{"formula": "Ca3In3Sn2", "sg": "Cmcm", "xc": "PET-OMat-S (machine-learned potential)", "Hill-averaged shear modulus GH [GPa]": 11.51, "Young's modulus (Voigt–Reuss–Hill average) [GPa]": 31.19, "Poisson's ratio (Voigt–Reuss–Hill average)": 0.355, "polycrystalline longitudinal sound velocity [km s⁻¹]": 3.197, "transverse sound velocity vt of the polycrystalline aggregate [km s⁻¹]": 1.515, "ΘD (elastic) [K]": 165.0}
{"formula": "SrPdAgAs2", "sg": "P4/nmm", "case": "(100) slab, 6.6 Å film", "xc": "r2SCAN+D3(BJ)-ATM", "theoretical band gap [eV]": 0.00}
{"formula": "BeAg2SnS4", "sg": "I-4", "case": "(100) slab, 8.4 Å film", "xc": "HISS", "remark": "doubtful: it includes the strain energy of another functional's geometry", "E_surf [J/m2]": 0.86}
{"formula": "InSn3Se4", "sg": "P4/mmm", "case": "(110) slab, 5.9 Å film", "xc": "HSE03", "remark": "doubtful: it includes the strain energy of another functional's geometry", "E_surf [J/m2]": 0.09}
{"formula": "Co3Cu2Al8", "sg": "Cmmm", "xc": "PBEsol", "electronic DOS in a window of about ±0.4 eV centered on the Fermi energy [states/eV per atom]": 0.384}
{"formula": "Zr2Ti2VN5", "sg": "I4mm", "case": "(110) surface, 4.4 Å film", "xc": "HSE06", "remark": "doubtful: it includes the strain energy of another functional's geometry", "E_surf [J/m2]": 1.33}
{"formula": "InGa3Se3S", "case": "neutral Se vacancy (next to 1 Ga and 2 In) in a sheet, 32-atom cell", "xc": "PBEsol", "remark": "doubtful", "conduction band minimum below the vacuum level [eV]": 4.23}
{"formula": "CaAuZn3", "sg": "Cmcm", "case": "(110) slab, 5.1 Å film", "xc": "r²SCAN", "E_surf [J/m2]": 0.79}
{"formula": "Pt9Sn2Bi", "sg": "P4/mmm", "case": "neutral Bi-on-Pt antisite (site 4 of 4), 24-atom cell", "xc": "r²SCAN", "mean radial shift ⟨Δr⟩ of the defect's first neighbours (negative if inward) [Å]": 0.078, "maximum atomic displacement in the host lattice [Å]": 0.288}
{"formula": "Ca2VO4", "sg": "Pbam", "case": "(010) slab, 4.6 Å film", "xc": "LDA+U", "net magnetization [Bohr magnetons per atom]": 0.14}
{"formula": "Rh2PdSn", "sg": "I4/mmm", "case": "(100) slab, 6.1 Å film", "xc": "r²SCAN", "mean nearest-neighbour (NN) spacing [Å]": 2.684, "slab thickness between the outermost nuclei [Å]": 4.335, "shortest interatomic contact [Å]": 2.628}
{"formula": "Y2TiPd9", "sg": "P4/mmm", "case": "neutral native Y interstitial, 24-atom cell, from the pure elements", "xc": "PBEsol", "remark": "doubtful: the cell's symmetry or starting geometry may have kept it from a lower structure", "formation energy E_f [eV]": 6.02}
{"formula": "ScIn2Ga3N6", "sg": "P3m1", "case": "substitutional C impurity at the N site (next to 3 Ga and 1 Sc), 1 in 24", "xc": "r²SCAN", "net spin magnetic moment per cell [μB]": 1, "maximum local spin moment [μB]": 0.520}
{"formula": "Ba2Al", "sg": "C2/m", "case": "(010) slab, 6.8 Å film", "xc": "r²SCAN", "E_surf [J/m2]": 0.38}
{"formula": "IrGeSe", "sg": "P21", "case": "(100) slab, 11.2 Å film", "xc": "HSE06", "theoretical band gap [eV]": 0.23}
{"formula": "antifluorite dimagnesium carbide", "case": "(111) slab, 18.8 Å film", "xc": "LDA (VWN)", "remark": "doubtful: it includes the strain energy of another functional's geometry", "E_surf [J/m2]": 1.06}
{"formula": "BaSi7P10", "sg": "P1", "case": "substitutional Ge impurity at the P site (site 3 of 10), 1 in 20", "xc": "SevenNet-l3i5+D3(BJ) (machine-learned potential)", "substitution energy E_sub [eV]": 0.89}
{"formula": "Y6RhZn5", "sg": "Cmmm", "case": "(010) surface, 14.8 Å film", "xc": "optPBE-vdW", "remark": "doubtful: it includes the strain energy of another functional's geometry", "E_surf [J/m2]": 1.16}
{"formula": "PtPd9Bi2", "sg": "P4/mmm", "case": "neutral native Bi interstitial, 24-atom cell, from the pure elements", "xc": "HSE06", "remark": "doubtful: it includes the strain energy of another functional's geometry", "formation energy E_f [eV]": 2.92}
{"formula": "tetragonal strontium hafnate", "case": "substitutional Lu impurity at the Sr site, 1 in 6", "xc": "r2SCAN+D3(BJ)-ATM", "theoretical largest eigenvalue gap in the neighborhood of the Fermi level [eV]": 4.864, "theoretical gap between the highest occupied and lowest unoccupied levels [eV]": 0.000, "experiment": "undoped SrHfO3 (cubic perovskite, Pm-3m): band gap 6.1 eV"}
{"formula": "Zr2TiMoC4", "sg": "R3m", "case": "substitutional B impurity at the C site (next to 3 Mo and 3 Zr), 1 in 16", "xc": "r²SCAN", "unit-cell parameter a [Å]": 3.206, "cell length c [Å]": 31.38, "⟨dNN⟩ (dopant site, 6-fold coordination) [Å]": 2.298, "volume change per atom [%]": 0.546}
{"formula": "SrBeAsH", "sg": "P3m1", "xc": "r²SCAN", "average volume per atom [Å³ per atom]": 16.3}
{"formula": "cristobalite-type germanium dioxide", "sg": "P41212", "case": "(101) slab, 12.3 Å film", "xc": "optB86b-vdW", "ionization energy [eV]": 8.53}
{"formula": "Zr4InSiC2", "sg": "P-6m2", "case": "(11-20) slab, 8.3 Å film", "xc": "PBEsol", "work function [eV]": 3.00}